First-principles data

Within transition-state theory on optB88-vdW//r2SCAN+rVV10, bis(cyclopentadienyl)dimethylhafnium adsorbed on a full inhibitor layer of acetic acid (bound by AcOH → C2H3O2* + ½ H2; 7.6 per nm²) on Ru(0001) (clean surface) (1.57 nm² cell, gas at 10 Pa) (remark: not checked against measurements; with estimated vibrations) is found to have a lg θeq for molecular adsorption at 250 °C, with no reactions considered of -8.8.
The reaction Si-H* + PH2(tBu) → Si-PH(tBu)* + H2 (PH2(tBu) = (tert-butyl)phosphine) on H-terminated Si0.5Ge0.5(100)-(2×1) (one H per dimer atom) (1.22 nm² cell, gas at 10 Pa) was studied in transition-state theory on r2SCAN+rVV10 (remark: this method missed its lab check on sticking probabilities; one random arrangement of the alloy; with estimated vibrations), where its Arrhenius Ea of the reaction from the adsorbed state at 250 °C equals 1.73 eV, its log10 of the attempt frequency for reaction from the adsorbed state in s⁻¹ at 250 °C equals 12.0, its log10(k/s⁻¹) from the adsorbed state at 250 °C equals -4.6, its log kb (base 10, backward reaction, s⁻¹) at 250 °C equals -1.5 and its log10 of the reaction probability per impingement at T = 250 °C equals -18.5.
Within rev-vdW-DF2//r2SCAN+rVV10, the reaction O-[C3H9Si]* + HfCp(OMe)3 → O-Hf(C5H5)(OMe)2* + [C3H9Si]OMe (HfCp(OMe)3 = (cyclopentadienyl)trimethoxohafnium) at a full inhibitor layer of (dimethylamino)trimethylsilane (bound by SiMe3(NMe2) + H* → SiC3H9* + C2H7N; 2.5 per nm²) on amorphous HfO2 with 6.7 OH/nm² (1.19 nm² cell) (remark: not checked against measurements; from a constrained structure, not a true saddle; one patch of a glass that a learned potential made) is found to have an apparent barrier (transition state vs. separated reactants) of 0.56 eV and an activation energy Ea referenced to the adsorbed state of 1.29 eV.
Within optB88-vdW//r2SCAN+rVV10, the reaction Hf(MeCp)2Me2 → Hf(MeCp)2Me* + Me* (Hf(MeCp)2Me2 = dimethylbis(methylcyclopentadienyl)hafnium) on Cu(111) (clean surface) (1.48 nm² cell) (remark: not checked against measurements) is found to have a reaction energy from the separated reactants to the adsorbed products of -0.72 eV.